{"compound": "Ag₂Ga₂TeS₃", "space_group": "No. 5", "method": "the Bethe-Salpeter equation for an X-ray absorption spectrum (on r2SCAN's bands)", "remark": "at one of S's 2 sites", "BSE absorption cross-section at the first S K-edge peak [Mb]": 0.25}
{"compound": "Cu₂CdSnTe₃S", "space_group": "No. 8", "method": "the Bethe-Salpeter equation for an X-ray absorption spectrum (on r2SCAN's bands)", "BSE absorption cross-section at the first S K-edge peak [Mb]": 0.15}
{"compound": "S", "space_group": "No. 15", "method": "the Bethe-Salpeter equation for an X-ray absorption spectrum (on r2SCAN's bands)", "remark": "at one of S's 8 sites", "BSE absorption cross-section at the first S K-edge peak [Mb]": 0.68}
{"compound": "Bi₃AsS₃", "space_group": "No. 11", "method": "the Bethe-Salpeter equation for an X-ray absorption spectrum (on r2SCAN's bands)", "remark": "at one of S's 3 sites", "BSE absorption cross-section at the first S K-edge peak [Mb]": 0.36}
{"compound": "Cu₂MgIn₂S₅", "space_group": "No. 20", "system": "element: S", "method": "the Bethe-Salpeter equation for an X-ray absorption spectrum (on r2SCAN's bands)", "remark": "at one of S's 3 sites", "BSE absorption cross-section at the first S K-edge peak [Mb]": 0.28}
{"compound": "Cu3TaSe3S", "space_group": "R3m", "method": "the Bethe-Salpeter equation for an X-ray absorption spectrum (on r2SCAN's bands)", "BSE absorption cross-section at the first S K-edge peak [Mb]": 0.34}
{"compound": "Sb₂OSeS", "space_group": "No. 12", "method": "the Bethe-Salpeter equation for an X-ray absorption spectrum (on r2SCAN's bands)", "BSE absorption cross-section at the first S K-edge peak [Mb]": 0.30}